WTiO5 [Pmn2_1], (100) slab, film thickness 9.4 Å
functional: WC
calculated smallest valence-to-conduction band gap at the same k-point: 1.400 eV

PtKS6I [P312]
functional: DFT (PBEsol)
remark: doubtful: the gap is so narrow that the bands may be crossed or inverted
calculated smallest valence-to-conduction band gap at the same k-point: 0.174 eV